Calculated properties

SevenNet-l3i5 (machine-learned potential) gives Ba2SiS4 in P21/m an elastic Debye temperature of 190.7 K.

DFT-PBEsol gives AgTaS3 in Cmcm an elastic Debye temperature of 301.3 K.

DFT-PBEsol gives LiInGe2O6 in R3 an elastic Debye temperature of 609.6 K.

DFT-r2SCAN gives VSe in P-6m2 an elastic Debye temperature of 497.4 K.

DFT-PBEsol gives RuRhPtAl3 in Amm2 an elastic Debye temperature of 469.1 K.

DFT-PBEsol predicts that Mg2AsSbO6 in R-3 has an elastic Debye temperature of 575.1 K.

vdW-DF2 predicts that Pb2Sn2Se2TeS in Cm has an elastic Debye temperature of 139.9 K.

DFT-PBEsol predicts that Al2B3P5 in Imm2 has an elastic Debye temperature of 743.2 K.

DFT-PBEsol predicts that MgZn3SeTe2S in Pm has an elastic Debye temperature of 240.4 K.

DFT-HSE06 gives Y2SeH4 in R-3m an elastic Debye temperature of 505.4 K.

DFT-HSE06 predicts that Zr2AgIn in P4/mmm has an elastic Debye temperature of 263.8 K.

DFT-PBEsol gives Ga3ScO6 in R-3 an elastic Debye temperature of 474.9 K.